Computed values

Calculations on the ionizing electron–Se(NCO)₂ collision in the gas phase that yields the Se(NCO) cation, a neutral NCO fragment and 2 free electrons with CCSD(T)//ωB97X-D3(BJ) (remark: not checked against measurements) yield a thermochemical threshold at 0 K of 11.59 eV.

Calculations on the reaction OH* + CF3C2H4SH → C3H4F3S* + H2O on amorphous SiO₂ with 4.1×10¹⁴ OH/cm² (supercell area 1.45 nm², p_gas = 10 Pa) with transition-state theory on ωB97M-V//r2SCAN+rVV10 (remark: r2SCAN+rVV10 missed its lab check on sticking probabilities; an unconfirmed saddle; one patch of a glass that a learned potential made; the slab has a lower form; with estimated vibrations) yield a k_B T² d ln k/dT for the reaction from the adsorbed state at 250 °C of 1.58 eV, a log10(k/s⁻¹) from the adsorbed state at 250 °C of -3.3, a log10(k_rev/s⁻¹) at 250 °C of 7.4 and a decadic logarithm of the reaction probability per incident molecule at 250 °C of -13.6.

Calculations on ZrCuSn [Pnma] (r2SCAN structure, axes b < a < c) with r2SCAN+SOC yield a G/A (ballistic) across (001) of 0.268 ×10¹⁵ S/m², a G/A (ballistic) across (100) of 0.420 ×10¹⁵ S/m², a G/A (ballistic) across (010) of 0.294 ×10¹⁵ S/m², a G/A (ballistic) across (110) of 0.345 ×10¹⁵ S/m², a G/A (ballistic) across (101) of 0.393 ×10¹⁵ S/m² and a G/A (ballistic) across (011) of 0.292 ×10¹⁵ S/m².

With DFT (LDA), we obtain for perovskite SrTiO₃ with 1 Sr replaced by Ba in a supercell of 4 formula units ((001) film clamped to the lattice of SrVO3, space group Cmm2, pseudocubic axes a ≤ b) (remark: not checked against measurements; for one orientation of the dopants; the cell is polar, so this may be a frozen ferroelectric's response; omits the quantum motion that keeps real SrTiO3 non-polar; includes local shifts around the defects) an ionic polarisation (point-charge model, formal valences) of 20.5 μC cm⁻².